According to r2SCAN+rVV10, the band of the bend of SiH bonded to three Si (the higher in wavenumber of 2 such; one mode per cell) at the reacting site after the step Si2H5* → SiH* + SiH4(g) (at two bonded surface atoms (Si-Si2H5 and Si-H)) on otherwise H-saturated Si(110) surface (A_cell = 1.3 nm²) (remark: not checked against measurements; this method's intensities are noisy on Si and Ge, and weak ones by twofold or more; the product may have lower forms) has an IR intensity per cell with the field normal to the surface of 0.2 km/mol.
According to DFT (PBEsol), the band of the antisymmetric C-H stretch of CH3 bonded to N (the higher in wavenumber of 2 such; 6 modes per cell) at the reacting site after the step O-H* + SiMe2(NMe2)2 → O-SiMe(NMe2)2* + CH4 on α-cristobalite SiO2(101) with a single-silanol density of 4.9 nm⁻² (A_cell = 1.6 nm²) (remark: not checked against measurements; the product may have lower forms; rough, from few k-points) has an IR intensity per cell summed over both in-plane directions of 90 km/mol.
According to DFT (PBEsol), the band of the bend of NH bonded to three Al (the lower in wavenumber of 2 such; 2 modes per cell) at the reacting site before the step N-H* + HfCl4 → N-HfCl3* + HCl on AlN(10-10) with NH2 and H coadsorbed one per site on all first-layer Al and N atoms respectively (A_cell = 0.9 nm²) (remark: not checked against measurements; rough, from few k-points) has an IR intensity per cell summed over both in-plane directions of 650 km/mol.
According to DFT (PBEsol), the band of the symmetric C-H stretch of CH3 bonded to O (3 modes per cell) at the reacting site after the step N-H* + Hf(OMe)4 → N-Hf(OMe)3* + MeOH on NH2/NH-terminated β-Si3N4(0001) (6.0 NH2 nm⁻², 6.0 NH nm⁻²) (A_cell = 1.5 nm²) (remark: not checked against measurements; the product may have lower forms; rough, from few k-points) has an IR intensity per cell summed over both in-plane directions of 410 km/mol.
According to rev-vdW-DF2, the band of the Si-Cl stretch of Cl bonded to Si (one mode per cell) at the reacting site before the step Cl* + H* → HCl(g) (with both atoms from the first of two neighbouring top atoms that aren't dimerised (SiH-Cl and SiH-H); each site atom also has an outer H) on otherwise H-covered Ge(001)-2×1, with its top layer of Si (A_cell = 2.6 nm²) (remark: not checked against measurements) has an IR intensity per cell with the field normal to the surface of 23 km/mol.
According to DFT (PBEsol), the band of the symmetric C-H stretch of CH3 bonded to C (one mode per cell) at the reacting site after the step O-H* + ZnEt2 → O-ZnEt* + C2H6 on hydroxylated (-111) face of monoclinic-phase HfO2 with singly coordinated OH at 2.3 nm⁻² and bridging OH at 2.3 nm⁻² (A_cell = 1.3 nm²) (remark: not checked against measurements; the product may have lower forms) has an IR intensity per cell with the field normal to the surface of 0.9 km/mol.
At the DFT (PBEsol) level, the band of the bend of OH bonded to two Al (the highest in wavenumber of 3 such; 5 modes per cell) at the reacting site before the step O-H* + MoCl5 → O-MoCl4* + HCl on hydroxylated α-Al2O3(0001), with 15.3 bridging OH per nm² (1.4 nm² cell) (remark: not checked against measurements; rough, from few k-points) shows an IR intensity per cell summed over both in-plane directions of 910 km/mol.